Calculated properties

1. PbHfO3 [Pnma]: SevenNet-0 (machine-learned potential) formation energy -2.61 eV/atom
2. orthorhombic Ge2SSe [Pmn21]: LDA hole mass (harmonic mean over directions) 0.307 m_e